Calculated properties

orthorhombic Ni$_2$SeO [Fmmm] by TM (remark: doubtful: the cell and its end members may not have kept one structure) -> NiO–NiSe mixing energy (P42/mmc endmembers as reference) 246.2 meV atom⁻¹